SrO-ended tetragonal SrTiO3(001) after HF adsorption at 5.0 per nm² on the bare surface, 1.21 nm² slab cell by r2SCAN+rVV10 (remark: a rebuilt layer, which a real surface needn't reach) => mean net atomic charge (Bader) of added H with 1 O neighbours 0.62 e, mean H-O bond length for added H bonded to 1 O 0.982 Å
Nb(110) surface carrying 4.3 adsorbed hydrogen atoms per nm², with no termination before adsorption, 0.92 nm² slab cell by r2SCAN+rVV10 => mean net atomic charge (Bader) of added H with 3 Nb neighbours -0.61 e, mean H-Nb bond length for added H bonded to 3 Nb 2.035 Å